Computed values

crystal & symmetry & system & theory & remark & Franck–Condon relaxation energy in charge state +1 after a vertical transition from charge state +2 [eV] & Huang–Rhys factor S for relaxation in charge state +1 from the geometry of charge state +2 \\
\hline
monoclinic HfO2 & P21/c & F on O's site next to interstitial H, on the O site with 3 Hf neighbours at a mean 2.08 Å, net spin 0 μB at charge +2 and 1 μB at charge +1 & DD-r2SCAN & one charge is never the lowest (negative U); the pair isn't bound at some charges; from an extrapolated curve; such values missed their lab check & 1.03 & 28 \\